First-principles data

With DFT (PBEsol), we obtain for IrKS2 (#164) a bulk modulus of 78 GPa. With PET-OMAD-S (machine-learned potential), we obtain for SnPd5 (#59) (on the lattice of Pd5Al) a bulk modulus of 239 GPa.